Simulation summary

- supported Cu_5 cluster on bare m-WO3(001), lowest-energy 2D structure, lying flat: r²SCAN+rVV10 (remark: the flat form isn't level) shortest Cu-Cu bond length in the cluster 2.30 angstrom, minimum distance to surface O atoms 1.84 angstrom, Bader net charge on the supported cluster (positive = electron-deficient) 2.20 e, sum of the Hirshfeld spin moments of the cluster atoms 0.0 Bohr magnetons, cluster/support interaction energy with the isolated cluster kept at its adsorbed geometry (positive for attraction) 6.25 eV